Computed values

ruthenium monosilicide (RuSi) in No. 221, in tension along [210], other stresses relaxed | r2SCAN (remark: past the first instability in r2SCAN) | lowest phonon frequency (over a small supercell's wavevectors without the translations, negative if imaginary, at 7.5% tensile strain): -2.12 THz | lowest phonon frequency (over a small supercell's wavevectors without the translations, negative if imaginary, at 10% tensile strain): -4.17 THz | lowest phonon frequency (over a small supercell's wavevectors without the translations, negative if imaginary, at 15% tensile strain): -5.98 THz